Calculated properties

* HfNi3Al2 [P63/mmc]: r2SCAN mean atomic volume 13.4 Å³/atom
* RuCrBa2O6 [R-3m, no. 166]: r2SCAN+U mean atomic volume 13.3 Å³/atom